{"compound": "InPd", "space_group": "C2/m", "method": "r2SCAN", "bulk modulus B0 [GPa]": 119}
{"compound": "Ga2AlIn3As3Sb3", "space_group": "P31m", "method": "r2SCANh", "calculated Eg^dir [eV]": 0.601}
{"compound": "BiY2O2", "space_group": "I4/mmm", "system": "+2.4% [100] uniaxial strain", "method": "LDA", "remark": "doubtful", "strain energy per atom [meV atom⁻¹]": 2.668}
{"compound": "GaCo2Mn4Si", "space_group": "P-4m2", "system": "(001)-plane biaxial strain: +2.4%, cell clamped out of plane", "method": "PET-OMat-S (machine-learned potential)", "strain energy per atom [meV atom⁻¹]": 16.11, "direction-averaged in-plane stress σip (positive for tension) [GPa]": 8.602}